Computed values

compound, case, method, remark, "infrared (IR) absorption intensity lost per simulation cell, as for one line of the same height [km/mol]"
hydrogen-terminated silicon (100)-(2×1) with one hydrogen atom at each end of every dimer, "loss peak (mostly the Si-H stretch of SiH bonded to three Si) in the infrared difference spectrum (after less before, reacting groups only, field normal to the surface, 20 cm-1 line width) of the step Si-H* + HfCl4 → Si-HfCl3* + HCl, 1.2 nm² surface cell", r²SCAN+rVV10, "not checked against measurements; this method's intensities are noisy on Si and Ge, and weak ones by twofold or more; the product may have lower forms", 17
hydroxylated (101) face of α-cristobalite SiO2 with 4.9 OH nm⁻² present as single silanols, "loss peak (mostly the C-H stretch of CH bonded to two C and Hf) in the infrared difference spectrum (after less before, reacting groups only, field normal to the surface, 20 cm-1 line width) of the step O-Hf(C5H5)(NMe2)2* → O-HfH(C5H5)(NMe2)* + MeN=CH2 (earlier: HfCp(NMe2)3 binds at O-H and loses NMe2 as HNMe2), 1.6 nm² surface cell", r²SCAN+rVV10, not checked against measurements; the product may have lower forms, 3.4